According to DFT-r2SCAN, CaGaAlSe2S2 [P2_1] (ε_biax = +1.6% in the (010) plane, all other strains zero) has a lowest optical phonon at the zone centre (negative if imaginary) of 39.90 cm⁻¹, a mean electronic relative permittivity of 4.947 and a long-wavelength refractive index (mean over directions) of 2.224.

At the DFT (LDA) level, InBr2I [P-1] (at 2 gigapascals) shows a calculated smallest direct gap of 1.633 eV.

At the DFT-PBEsol level, BeCN2 [I-4m2] (uniaxially strained by -1% along [001]) (remark: without LO-TO splitting) shows a top optical phonon of 2165 cm-1.

At the DFT-PBEsol level, CuPtB2 [I-4m2] (at 4.5 gigapascals) shows a volume of 12.2 Å³/atom.